Simulation summary

| Compound | Symmetry | Theory | Remark | Calculated minimum direct band gap [eV] |
|---|---|---|---|---|
| BaSrHgSb₂ | No. 36 | DFT (LDA) | doubtful: the gap is so narrow that the bands may be crossed or inverted | 0.064 |